## C$_{2}$H$_{4}$/wz-ZnO(10$\bar{1}$0) (clean), coverage 0.75 per nm², intact
r2SCAN+rVV10 results
closest bonding distance of adsorbate C to surface Zn: 2.36 Å
largest change in carbon-carbon bond length on adsorption: 0.018 Å
largest Δd(C-H) on adsorption: 0.003 Å